* Ca2Ta2O6F (Fd-3m): DFT-r2SCAN net magnetic moment μ 0.09 μB per atom
* SrCa(CO3)2(112) surface (Pmc2_1): r2SCAN+rVV10 γ_surf 0.75 J m⁻²
* Ti4TaRe (C2/m): DFT-r2SCAN (remark: the magnetic order is undecided) net magnetic moment μ 0.00 μB per atom
* CaZn10Al2 (Fmmm): DFT-r2SCAN crystal density 6.06 g/cc, decomposition energy ΔEd (compound minus competing phases) 49 meV per atom, cohesive energy 1.98 eV atom⁻¹, D(EF) 0.22 per eV per atom
* Li2B2Se5 (C2/c): G0W0@HSE06 lowest direct QP gap from one-shot GW starting from HSE06 3.34 eV, difference between the lowest direct and fundamental band gaps (E_dir − Eg) from G₀W₀ on top of HSE06 0.22 eV
* α-Si3N4(21-31) surface: r2SCAN+rVV10 (remark: may be polar) γ_surf 3.23 J m⁻²; vs measured: Si3N4 (phase not stated): mean surface energy 1.8 J/m² (powder, clean, not oxidised)
* BaAs2P (P-1): r2SCAN+rVV10 heat of formation -0.78 eV atom⁻¹
* sodalite-type Ca4Al6O12S(100) surface (I-43m): DFT-r2SCAN (remark: perhaps lowered by a distortion) γ_surf 1.62 J m⁻²
* Sr3SiO5 (I4/mcm), (101) surface: DFT-r2SCAN ionization potential (IP) 4.43 eV
* SrV3O9 (C2221): r2SCAN+U (remark: the magnetic order is undecided) largest atom-resolved magnetic moment 0.37 μ_B, μ_0M_s 0.05 T, energy of the lowest non-ferromagnetic order relative to the ferromagnetic state 0.0 meV per magnetic atom
* Th2NiC (Cmcm): r2SCAN, harmonic lowest Γ-point optical phonon frequency (r2SCAN, negative if imaginary) 51 cm⁻¹, highest zone-centre mode frequency from r²SCAN, neglecting LO–TO splitting 385 cm⁻¹, lowest phonon frequency at cell-doubling wave vectors from r2SCAN (negative values denote imaginary modes) 21 cm⁻¹, softest unstable phonon frequency calculated with the r2SCAN functional (negative, or 0 if there is none) 0 cm⁻¹, highest r2SCAN phonon frequency 406 cm⁻¹, phonon DOS centroid (r2SCAN) 158 cm⁻¹
* TiV2O4 (Fd-3m), start: r²SCAN: DFT (r2SCAN) energy gap Eg of the r²SCAN calculation used as input to G₀W₀ 0.87 eV